{"compound": "La3Au2In3", "space_group": "P-62m", "method": "r2SCAN meta-GGA", "mean Bader atomic volume of lanthanum [Å^3]": 23.4, "mean Bader atomic volume of gold [Å^3]": 29.1, "mean Bader atomic volume of indium [Å^3]": 31.2}